CoSi2 (space group Fm-3m), cleavage through a sheet of Ru on Co sites in the (111) plane, fluorite-type structure, 2.05 Ru per nm² or 1 per 4 primitive cells of the plane, neutral cell, cut between atomic planes 1.53 Å apart, with Si outermost on both sides by r²SCAN+rVV10 on r²SCAN geometries (remark: not checked against measurements) -> change in relaxed work of separation per Ru atom (bulk-to-surface segregation energy, negative if embrittling) -0.45 eV, change in relaxed work of separation ΔW_sep/W_sep,0 relative to the pure crystal -3.9 %, relaxed work of separation W_sep (both surfaces combined) 3.69 J m-2